First-principles data

Formula  System  Theory  Remark  Pt_Cu–V_Cu pair migration barrier along [-101] [eV]  Pt_Cu–V_Cu pair migration barrier along [1-21] [eV]
diffusive transport of platinum along the Cu(111)/TiN(111) coincidence interface (TiN terminated by Ti)  4:3 heterointerface supercell, azimuthal angle 30°, misfit strain of -2.4% and -2.4% accommodated in TiN  RPBE  the same calculation in r2SCAN missed its lab check; an idealized interface  0.63  0.63